DFT results

Calculations on the band of the Hf-C stretch of CH bonded to two C and Hf (mixed with the skeletal bend at CH bonded to two C and Hf; 2 modes per cell) at the reacting site after the step O-H* + HfCp2Me2 → O-Hf(C5H5)2Me* + CH4 on hydroxylated α-cristobalite SiO2(101) (single silanols, 4.9 OH/nm²) (cell area 1.6 nm²) with rev-vdW-DF2 (remark: such values missed their lab check in r2SCAN+rVV10; the product may have lower forms; less sure, as it couples to atoms that were held) yield an intensity-weighted band center in the harmonic approximation of 292 cm⁻¹.